{"compound": "monoclinic ordered In₀.₅Ga₀.₅S₀.₅Se₀.₅", "space_group": "Cm, No. 8", "system": "2D sheet, 2-layer-thick film", "method": "PBE0@PBE", "theoretical bandgap [eV]": 2.78}
{"compound": "cubic CsB₃H₃", "space_group": "Fm3̄m, No. 225", "method": "PBE+D3(BJ)", "theoretical bandgap [eV]": 4.22}
{"compound": "orthorhombic Rh₃Te₂(100) slab", "space_group": "Cmcm, No. 63", "system": "3.7 Å slab", "method": "DFT (PBE)", "theoretical bandgap [eV]": 0.00}
{"compound": "rhombohedral ordered In₁.₅Al₀.₅S₃", "space_group": "R3, No. 146", "method": "PBE0@PBE", "theoretical bandgap [eV]": 2.50}
{"compound": "rhombohedral BiSbSeTe₂", "space_group": "R3m, No. 160", "method": "PBE+D4", "remark": "doubtful: the gap is so narrow that the bands may be crossed or inverted", "theoretical bandgap [eV]": 0.13}
{"compound": "monoclinic ordered BeCd₀.₅Zn₀.₅Te₁.₅Se₀.₅", "space_group": "Cm, No. 8", "method": "DFT-LDA", "theoretical bandgap [eV]": 1.50}
{"compound": "orthorhombic Pb₂SnS₃(100) slab", "space_group": "Immm, No. 71", "system": "8.3 Å slab", "method": "HSEsol", "theoretical bandgap [eV]": 1.50}
{"compound": "monoclinic VLuAs₂Cl₂", "space_group": "Pm, No. 6", "system": "2D sheet, layer count 1", "method": "vdW-DF-C09", "theoretical bandgap [eV]": 0.51}